DFT results

nitrided SiO2 on Si(001), Si atom (bonded to 3 Si at 2.30 to 2.41 Å; 0.0 Å from the defect's centre; 1.0 Å into the Si from the interface) at a Si dangling bond (backed by three Si, a centre of the Pb family) (charge -1; 1.0 Å into the Si from the interface) in a stack | PBEsol ΔSCF on HSE06 geometries (remark: atoms' shifts narrowly missed their lab check; one small model of the interface; the frozen core made Si's shifts 12% too large in test molecules) | ΔEB(Si 2p) referenced to the mean EB inside the Si without the defect: -1.11 eV | initial-state term of the Si 2p XPS chemical shift, measured from the mean peak position within the Si layer of the defect-free model: -1.04 eV | final-state contribution to the Si 2p core-level shift relative to the mean line inside defect-free Si: -0.07 eV